Calculated properties

| Formula | Symmetry | Theory | Remark | Highest zone-center phonon frequency [cm⁻¹] |
|---|---|---|---|---|
| HfRhCuSn | F-43m | HISS | without LO-TO splitting | 173 |
| Cs3SeO4H | P-43m | LDA | without LO-TO splitting | 828 |